{"formula": "rutile (titania)", "case": "Mo-on-Ti substitution (Mo(Ti)), net spin 1 μB at charge +1 and 2 μB at charge 0", "xc": "r²SCAN", "remark": "depends on the cell's size; this method missed its lab check", "transition level ε(+1/0) measured from the VBM [eV]": 1.89, "donor ionization energy (+1/0) [eV]": 0.32}
{"formula": "wurtzite aluminum nitride", "sg": "P6_3mc, #186", "case": "As interstitial (As(i)), charge -1", "xc": "PBEsol (partly with r²SCAN force constants) + T-matrix", "remark": "not checked against measurements; the defect's scattering is probably a little low; a charged defect's resonance can depend on the cell's size; rough, as an atom is too loosely held to be harmonic", "first (lowest) phonon-scattering resonance frequency, from phase shifts, whether sharp or broad [THz]": 1.8}
{"formula": "gaseous MgEt(NH2)", "case": "name: amido(ethyl)magnesium", "xc": "G0W0@ωB97X-D3(BJ)//ωB97X-D3(BJ)", "ionization energy of occupied level 1, counted from the highest, degenerate levels grouped [eV]": 8.8}
{"formula": "W", "sg": "Pm-3n", "case": "interstitial C, under 1 bar each of CH4 and H2, if no compound forms", "xc": "r²SCAN+rVV10 on rescaled r²SCAN geometries", "remark": "the same calculation in r2SCAN missed its lab check on heats of solution", "log₁₀ solubility of C (C/host atomic ratio) at 100 °C": -31.6, "log₁₀ solubility of C (C/host atomic ratio) at 400 °C": -14.9, "log₁₀ solubility of C (C/host atomic ratio) at 800 °C": -7.0}
{"formula": "α-cristobalite SiO2(101) with 4.9 single silanols per nm²", "case": "band of the O-H stretch of weakly hydrogen-bonded OH bonded to Si (3 modes per cell) at the reacting site after the step O-SiMe3* + WF6 → O-WF5* + SiMe3F (earlier: SiMe3(NMe2) binds at O-H and loses NMe2 as HNMe2), 1.6 nm² cell", "xc": "GGA-PBEsol", "remark": "not checked against measurements; the product may have lower forms", "IR intensity per cell with the field normal to the surface [km/mol]": 65}
{"formula": "diamond-cubic germanium", "sg": "Fd-3m, #227", "case": "substitutional Cd impurity (Cd(Ge)), at the measured lattice, charge -1, spin 1/2, about Cs symmetry, nucleus: Ge with 4 Ge at 2.44 to 2.45 Å, 3.92 Å from the atom with the most spin", "xc": "r²SCAN on HSE06 geometries", "remark": "probably depends on the cell's size; sensitive to the k-mesh", "Voronoi spin population of the atom [electrons]": 0.024}
{"formula": "β-silicon nitride", "case": "complex of a vacancy on the N sublattice and a C-on-N substitution (V(N)–C(N)), on the N site with 3 Si neighbours at a mean 1.73 Å and the N site with 3 Si neighbours at a mean 1.74 Å, net spin 0 μB at charge +2 and 1 μB at charge +1, in a metastable form at charge +1", "xc": "r²SCAN", "remark": "one charge is never the lowest (negative U); from an extrapolated curve; such barriers missed their lab check, and real ones can be far lower", "classical barrier to electron trapping by the defect in charge state +2, from configuration-coordinate curves [eV]": 0.73}
{"formula": "glassy Ga2O3", "case": "Ga atom (bonded to 4 O; 3.69 Å from the defect) at interstitial H (charge -1; as a hydroxyl; nearest metals Ga at 2.5 Å, Ga at 2.5 Å, Ga at 2.8 Å, Ga at 2.9 Å and Ga at 3.1 Å)", "xc": "LAK on r²SCAN geometries", "remark": "such values missed their lab check; a learned potential made the glass; metals trap two of the electrons; the sign means little, as η is near 1", "⁷¹Ga quadrupole coupling constant (C_Q) [MHz]": 7.1}
{"formula": "thermal ALD of Mo2N on Mo/N-terminated β-Mo2N(001) from MoBr4, then NH3, then H2", "case": "doses: 10 Pa for 2 s then 100 Pa for 10 s then 100 Pa for 10 s, with 5 s purges", "xc": "a mean-field microkinetic model on RPBE//rev-vdW-DF2 (worse than guessing on published processes)", "remark": "this model missed its lab check; the model lacks some of a nitride's states, so a lack of growth may be false; growth from the precursor alone may be false; saturation is unsure, as dense layers rebuild the surface; no growth of Mo2N; that may be false, as this functional puts deposition too far uphill", "net Mo GPC at 400 °C [atoms/nm²]": 0.00, "net N GPC at 400 °C [atoms/nm²]": 0.00}
{"formula": "freestanding (0001)-oriented film of wurtzite AlN (P63mc, 7 cation layers thick)", "case": "2×2 cell, with 3 × (OH⁻ added on the positive face and H⁺ added on the negative face), doped with 1 Lu for Al per 33 Å² cell, dopants in the middle layers", "xc": "LDA on r²SCAN+rVV10 geometries", "remark": "not checked against measurements; sensitive to the arrangement of H; its sign can depend on which middle layer the dopants took", "E_vac offset change vs. undoped film (P+ face minus P− face) [eV]": -0.13}
{"formula": "aqueous H2O2 oxidation of Si–H in Si(SiH3)F2-H with HCl present, a cluster model of Si", "case": "3 further explicit waters, etchant at 1 mol/L, its parts already together, multistep oxidation", "xc": "ωB97M-V/SMD//B3LYP-D4", "remark": "this method missed its lab check", "electronic part (gas phase) of the Gibbs activation barrier at 25 °C [kJ mol⁻¹]": 95.0, "solvation part of ΔG_act (continuum model, T = 25 °C) [kJ mol⁻¹]": -43.1, "zero-point correction to the Gibbs free energy barrier at 25 °C [kJ mol⁻¹]": -0.2, "thermal enthalpy contribution to the Gibbs free energy of activation at 25 °C [kJ mol⁻¹]": 0.5, "−TΔS contribution to ΔG‡ at 25 °C [kJ mol⁻¹]": 50.2}
{"formula": "amorphous In-Ga oxide (In:Ga = 3:1)", "case": "H atom (neighbours In at 1.79 Å (which has 4 O), Ga at 2.09 Å (4 O); nearest O at 2.38 and 2.52 Å) at interstitial H (charge -1; as H on metal; nearest metals In at 1.8 Å, Ga at 2.1 Å, In at 2.7 Å, In at 2.9 Å and In at 3.3 Å)", "xc": "r²SCAN", "remark": "such values missed their lab check, which had only other elements; a learned potential made the glass; usually not the lowest form at this charge", "²H quadrupolar coupling constant (C_Q) [MHz]": 0.047, "EFG asymmetry parameter η": 0.30}
{"formula": "initially clean NiSi(010) (Pnma setting, b the shortest axis) after adsorption of 7.1 N/nm²", "case": "1.13 nm² cell", "xc": "r²SCAN+rVV10", "remark": "a rebuilt layer, which a real surface needn't reach; the starting surface has a lower form", "pre-modification mean Bader charge of surface Ni that becomes bonded to 1 added N [e]": -0.48, "mean Bader charge of surface Ni bonded to 1 added N, after modification [e]": -0.29, "mean Ni–Si back-bond length before modification, for back bonds that stay intact, surface Ni bonded to 1 of the added N [Å]": 2.306, "average backbond length to Si after the modification for surface Ni bound to 1 of the added N (intact backbonds only) [Å]": 2.343}
{"formula": "reaction of adsorbed BH3 with adsorbed F to give adsorbed BH2 and adsorbed HF on Rh(111) pre-covered with 11.9 F atoms per nm²", "case": "1.01 nm² cell", "xc": "harmonic transition-state theory on r²SCAN+rVV10//rev-vdW-DF2", "remark": "the same calculation in rev-vdW-DF2 missed its lab check on clean surfaces' barriers; only an estimate, as no saddle converged; the slab's lower magnetic state isn't used", "log10 k_fwd (s⁻¹ per site, unit coverages) at 200 °C": 7.7, "log10 k_fwd (s⁻¹ per site, unit coverages) at 300 °C": 8.7, "log10 k_fwd (s⁻¹ per site, unit coverages) at 400 °C": 9.4}
{"formula": "GeH(OH)2-GeH3 + H2O + H3O⁺ in water, Ge-Ge bond cleavage by acid hydrolysis (cluster model of germanium)", "case": "3 further explicit waters, etchant at 1 mol/L, direct path with no adduct", "xc": "r²SCAN-D4/SMD//B3LYP-D4", "remark": "this method missed its lab check; the change with temperature is unreliable; probably too high, as the hydronium must stay beside the bond; ωB97M-V's barriers for Ge and SiGe are far above those from measured etch rates", "base-10 logarithm of the per-bond Eyring rate in s⁻¹ at 80 °C and an etchant concentration of 1 mol L⁻¹": -15.8, "base-10 logarithm of the per-bond Eyring rate in s⁻¹ at 160 °C and an etchant concentration of 1 mol L⁻¹": -12.6}
{"formula": "corundum (aluminum oxide)", "case": "complex of a vacancy on the O sublattice and a vacancy on the O sublattice (V(O)–V(O)), net spin 0 μB at charge 0 and 1 μB at charge -1", "xc": "r²SCAN + one-dimensional multiphonon theory with HSE06 coupling", "remark": "such values missed their lab check badly, and real capture can be far faster", "direct nonradiative multiphonon electron capture cross section at T = 300 K, initial charge state 0 [cm²]": 6.2e-14}